When the cubic KCsSiH6 (110) surface (space group F-43m, #216) (thickness t = 5.7 Å) is calculated with hybrid DFT (HSE06), the theoretical minimum direct band gap is 3.247 eV.

We ran DFT (r2SCAN) on the monoclinic AlV8Ge2 (001) surface (space group C2/m, #12) (thickness t = 16.8 Å) (remark: doubtful: a missing or small moment may come from starting with too little spin, or none) and found that its specific surface energy is 2.58 J/m^2.

When MgPb3SnS5 (space group R3m) is calculated with TASK, the hole eff. mass (directional harmonic avg.) is 0.222 m_0.

We ran rVV10 on the point defect S_Sn (q = 0) in triclinic Pt2Sn2SSe7 (space group P1, #1) (pure-element reservoirs, 36-atom supercell) and found that its defect formation enthalpy ΔH_f is 2.02 eV.

When trigonal V5Nb (space group P-3m1, #164) is calculated with PET-OMat-S (machine-learned potential), the average volume per atom is 14.3 Å^3/atom.

We ran DFT (r2SCAN) on the point defect V_Re (q = 0) in cubic ReZnBa2O6 (space group Fm-3m, #225) (40-atom supercell) and found that its average outward breathing displacement of the defect's nearest neighbours is 0.285 Å and its max. displacement of host atoms is 0.285 Å.

We ran DFT (r2SCAN) on the point defect Mn_Ru in cubic Al2Ru3La5 (space group I2_13, #199) (site fraction 1/12) and found that its theoretical gap between the highest occupied and lowest unoccupied levels is 0.000 eV.

When the point defect V_Pt (q = 0) in hexagonal BiPt2Sb (space group P-6m2, #187) (32-atom supercell) is calculated with DFT (r2SCAN), the average outward breathing displacement of the defect's nearest neighbours is -0.058 Å and the max. displacement of host atoms is 0.325 Å.

When the (11-20) surface of rhombohedral calcium metagermanate (CaGeO3) (space group R-3, #148) (thickness t = 7.7 Å) is calculated with vdW-DF3-opt2, the theoretical minimum direct band gap is 2.645 eV.

We ran SOGGA on the monoclinic AlCsSe2 (001) surface (space group C2/c, #15) (thickness t = 11.1 Å) and found that its theoretical E_gap is 2.54 eV.

We ran hybrid DFT (HSE06) on the (001) surface of VNbO4 (space group I41/a) (12.6 Å film) and found that its ionization potential is 6.14 eV.

When the (010) surface of PbCd3Se2Te2 (space group Amm2) (10.1 Å film) is calculated with PET-OMat-S (machine-learned potential), the specific surface energy is 0.11 J/m^2.

When Mg substituting for Au in Au (space group Fm-3m) (1 in 27) is calculated with hybrid DFT (HSE06), the DOS near E_F (about ±0.4 eV) is 0.276 states/eV per atom.

When the (10-10) surface of Ga3N2P (space group P31m) (10.2 Å film) is calculated with GAM (remark: doubtful: it includes the strain energy of another functional's geometry), the specific surface energy is 0.38 J/m^2.

We ran r2SCAN+rVV10 on the tetragonal IrFe5 (101) surface (space group P4/mmm, #123) (thickness t = 8.0 Å) and found that its DOS near E_F (about ±0.2 eV) is 0.632 states/eV per atom, its DOS spin polarization near E_F is -44.43 % and its maximum site-projected spin moment is 3.310 μB.

When the point defect Y_Nb (6-fold site) in tetragonal Nb3B2 (space group P4/mbm, #127) (site fraction 1/18) is calculated with DFT (r2SCAN), the DOS near E_F (about ±0.4 eV) is 0.360 states/eV per atom.

When the point defect V_Rh (q = 0) in monoclinic Bi4Rh (space group C2/m, #12) (Rh-rich limit, 30-atom supercell) is calculated with DFT-PBEsol, the defect formation enthalpy ΔH_f is 1.05 eV.

When YRu2BP (space group Cmcm) is calculated with PBEsol+DMFT, the largest long-lived d-shell local moment in the paramagnetic state is 0.068 μB, the maximum equal-time d-shell moment is 1.490 μB and the quasiparticle mass enhancement factor m*/m_b is 1.108.

We ran r2SCAN+rVV10 on the tetragonal NiCs2Cl5 (100) surface (space group I4mm, #107) (thickness t = 10.8 Å) (remark: doubtful: it includes the strain energy of another functional's geometry) and found that its specific surface energy is 0.19 J/m^2.

We ran MACE-MPA-0 (machine-learned potential) on the point defect Ni_Zn in wurtzite-derived zinc silicon nitride (site fraction 1/8) and found that its substitution energy E_sub is 1.99 eV.

When CsICl6 (space group R-3m) is calculated with DFT-PBEsol, the theoretical E_gap is 2.14 eV.

When the point defect V_Mg (q = 0) in cubic Mg4SrBa (space group F-43m, #216) (24-atom supercell) is calculated with DFT (LDA), the DOS near E_F (about ±0.4 eV) is 0.820 states/eV per atom.

When tetragonal Pd4Cr (space group I4/m, #87) is calculated with DFT (LDA) (remark: not the ground state), the DOS near E_F (about ±0.4 eV) is 1.300 states/eV per atom, the DOS spin polarization near E_F is 28.89 % and the maximum site-projected spin moment is 2.288 μB.

When the point defect Sb_Si in tetragonal Ta2TiSi2 (space group P4/mbm, #127) (site fraction 1/12) is calculated with PET-OMAD-S (machine-learned potential), the substitution energy E_sub is 2.40 eV.